First-principles data

MGGAC gives As4Se2S3 (C2/c, monoclinic) (uniaxially strained by -3.6% along [100]) an E_onset (α = 10 μm⁻¹) of 2.314 eV, an optical reflectance for 589 nm light of 30.01 %, an index of refraction n for 589 nm light of 3.377, an index of refraction n for 193 nm light of 2.102 and an absorption index k at 193 nm of 1.771.

rVV10 predicts that HfZr3Se12 (Cm) (+1.5% uniaxial strain along [010]) (remark: doubtful: the gap is so narrow that the bands may be inverted) has a conduction-band effective mass of 0.32 m0.

r2SCAN meta-GGA predicts that Al2CuNiRu2 (P4mm, tetragonal) (under 20 GPa) has a length of lattice vector a of 2.876 Å, a length of lattice vector c of 16.84 Å, a crystallographic density D_x of 9.018 g/cm³, a ⟨d_NN⟩ of 2.457 Å, a minimum first-shell coordination distance d_min of Ni of 2.394 Å and a maximum distance from Ni to its first-shell neighbors of 2.876 Å.

r2SCAN+SOC gives BiAuSr (P4/nmm, tetragonal) a DOS near E_F (about ±0.2 eV) of 0.170 states/eV per atom.

r2SCAN meta-GGA gives PbTlI3 (Cmcm, orthorhombic) a calculated energy band gap of 2.5 eV. In experiments on PbTlI3 (Cmcm), the band gap is 2.3 eV.

PET-MAD-S 1.6 (machine-learned potential) predicts that In9Zn3SrBa2 (Fmm2, orthorhombic) has a bulk modulus of 44 GPa.

HSE06 hybrid DFT predicts that Pb2ZnBeAs4 (Ama2, orthorhombic) (remark: doubtful: it includes the strain energy of another functional's geometry) has a total-energy difference E − E(ordered I-42m) of 17.55 meV per atom.

HSE06 hybrid DFT gives Sn5S2Se2Te (R3m, rhombohedral) ((10-10) plane strained biaxially by +1.6%) a calculated energy band gap of 0.2 eV.